| crystal | symmetry | theory | result |
|---|---|---|---|
| hexagonal FeInO<sub>3</sub> | - | DFT-r2SCAN | mean atomic spin moment of iron including its induced spin density 4.72 μB |
| Co<sub>2</sub>O<sub>4</sub>Tl | P2/m, No. 10 | DFT-HSE06 | computed smallest direct band-gap energy E<sub>g</sub>,dir 1.40 eV; computed fundamental gap including spin–orbit effects 1.09 eV |
| potassium monogermanide | I4<sub>1</sub>/acd, No. 142 | DFT-r2SCAN | bulk modulus K 18 GPa |
| Pd<sub>3</sub>Sc<sub>2</sub>Si<sub>2</sub> | Pbam, No. 55 | DFT-r2SCAN | interband contribution to ε<sub>2</sub> at 0.5 eV 9.6; interband contribution to ε<sub>2</sub> at 0.75 eV 28; interband contribution to ε<sub>2</sub> at 1 eV 25; interband contribution to ε<sub>2</sub> at 1.25 eV 31; interband contribution to ε<sub>2</sub> at 1.5 eV 33; interband contribution to ε<sub>2</sub> at 2 eV 19 |
| Pb2PoI2 | R-3m | r2SCAN+rVV10 | volume 40.1 A^3/atom |
| AgCa<sub>2</sub>In<sub>8</sub> | P4/mmm, No. 123 | DFT-r2SCAN | reflectance at a wavelength of 450 nm 76 %; reflectance at a wavelength of 550 nm 78 %; reflectance at a wavelength of 633 nm 79 %; reflectance at a wavelength of 650 nm 80 % |
| Cu<sub>2</sub>I<sub>2</sub>O<sub>4</sub>Sr<sub>3</sub> | I4/mmm, No. 139 | DFT-HSE06 | magnitude of the largest Cu magnetic moment within atomic spheres 0.66 μB |
| Ba<sub>2</sub>F<sub>6</sub>Mn | I4/mmm, No. 139 | r2SCAN+U shifted to the HSE06 gap | E<sub>onset</sub> (direct absorption, α = 1/μm) 6.25 eV; computed onset energy in excess of the band gap E<sub>g</sub> 1.11 eV; E<sub>onset</sub> (direct absorption, α = 10/μm) 6.62 eV; direct optical absorption coefficient α at λ = 589 nm 0.00 per μm; limiting efficiency of a 0.5-micrometre-thick solar cell based on the direct absorption spectrum 0.0 % |
| PtGeTe | Pca21 | DFT-r2SCAN | Pt 5d PDOS per atom integrated over occupied states 8.9; Pt 5d-band center vs. VBM (occupied states) -3.83 eV; Ge 4s PDOS per atom integrated over occupied states 1.6; Ge 4s-band center vs. VBM (occupied states) -8.35 eV; Ge 4p PDOS per atom integrated over occupied states 2.6; Ge 4p-band center vs. VBM (occupied states) -3.41 eV |
| Ir<sub>3</sub>Mg<sub>2</sub>Ti<sub>2</sub> | R-3m, No. 166 | DFT-r2SCAN | C<sub>abs</sub>/V of a small sphere in water (400–700 nm) 12 μm²/μm³; C<sub>abs</sub>/V of a small sphere in water (700–1350 nm) 5.9 μm²/μm³ |
| HfSnGe2O7 | C2 | DFT-r2SCAN | volume 13.5 A^3/atom |
| AlIrO<sub>6</sub>Sc | P-31c, No. 163 | DFT-r2SCAN | Sc 3d PDOS per atom integrated over occupied states 1.1; Sc 3d-band center vs. VBM (occupied states) -3.50 eV; Al 3p PDOS per atom integrated over occupied states 0.6; Al 3p-band center vs. VBM (occupied states) -4.67 eV; Ir 5d PDOS per atom integrated over occupied states 6.1; Ir 5d-band center vs. VBM (occupied states) -4.88 eV |
| Au<sub>2</sub>CaP<sub>2</sub>Sr | P-3m1, No. 164 | DFT-r2SCAN | principal component of the electric field gradient at the strontium site -1.07 ×10²¹ V/m²; asymmetry parameter η of the Sr EFG tensor 0.00; magnitude of the Sr quadrupole coupling constant 7.90 MHz; highest NQR transition frequency for Sr 1.32 MHz; principal component of the electric field gradient at the calcium site -0.06 ×10²¹ V/m²; asymmetry parameter η of the Ca EFG tensor 0.00 |
| Ba<sub>3</sub>MnNpS<sub>6</sub> | R-3c, No. 167 | r2SCAN+rVV10 | d<sub>NN</sub>(Mn–S) 2.59 Å; d<sub>NN</sub>(Np–S) 2.72 Å; d<sub>NN</sub>(Ba–S) 3.15 Å |
| SnSbO4 | I41md | DFT-r2SCAN | Drude plasma frequency 1.86 eV; RMS Fermi velocity 4.32 ×10⁵ m/s; product of resistivity and mean free path 67.7 ×10⁻¹⁶ Ω m²; ħω_p,min 1.11 eV; ħω_p (max) 2.14 eV; ρλ along the most favorable axis 53.1 ×10⁻¹⁶ Ω m² |
| CdO<sub>6</sub>P<sub>2</sub>Rb<sub>2</sub> | R-3m, No. 166 | DFT-r2SCAN | d<sub>NN</sub>(P–O) 1.53 Å; d<sub>NN</sub>(Cd–O) 2.30 Å; d<sub>NN</sub>(Rb–O) 2.96 Å |